DFT results

HfS2Cl2 (C2/m) by r2SCAN+rVV10 => nearest neighbours (S–S) 2.07 Å, nearest neighbours (Hf–Cl) 2.53 Å
Ba3LaRu2O9 (P63/mmc) by DFT (r2SCAN) => nearest neighbours (Ru–O) 1.92 Å, nearest neighbours (La–O) 2.34 Å, nearest neighbours (Ba–O) 2.77 Å